Computed values

Calculations on Nb5MoC3B3 (P3m1) with LAK yield a density of states within about 0.4 eV of the Fermi energy of 0.414 states/eV per atom.
With BLYP, we obtain for an ultrathin sheet of molybdenum ditelluride (-3% biaxial strain in its plane) a calculated Eg of 0.00 eV.
With GGA-PBEsol, we obtain for NbO8V2W (Cmm2) (+2.4% biaxial strain in the (100) plane, other dimensions held) an average nearest-neighbor distance ⟨dNN⟩ of 1.965 Å, a shortest V–neighbor distance in the first coordination shell of 1.942 Å and a longest V–neighbour distance in the first coordination sphere of 2.129 Å.
Calculations on an ultrathin sheet of MoSe4W with HSE06@PBE yield a calculated Eg of 2.00 eV.